First-principles data

HgZnSSe (space group R3m), (11-20) surface, 6.2 Å film by DFT-LDA -> CBM depth below vacuum 4.08 eV
MnGeCl6 (space group R3), sheet, 1 layer by DFT-LDA -> CBM depth below vacuum 5.50 eV
MgCdSe2 (space group P63mc), (10-10) surface, 3.7 Å film by HSE06@PBE -> CBM depth below vacuum 3.39 eV
chalcopyrite CuAlSe2 (space group I-42d, tetragonal), (110) facet, 3.9 Å thick film by GGA-PBEsol -> CBM depth below vacuum 3.39 eV
ordered W0.5Mo0.5Te2 (space group C2/m, monoclinic), freestanding sheet, 3-layer stack by PBE+D3(BJ) -> CBM depth below vacuum 3.82 eV
MoSeS (space group C2/m), sheet, 2 layers by PBE+D3(BJ) -> CBM depth below vacuum 4.10 eV
ordered Hf0.5Ti0.5O2 (space group P21/m, monoclinic), (010) facet, 7.3 Å thick film by HSE -> CBM depth below vacuum 3.41 eV
HfSiC2 (space group P63mc, hexagonal), (11-20) facet, 5.0 Å thick film by GGA-PBEsol -> CBM depth below vacuum 3.70 eV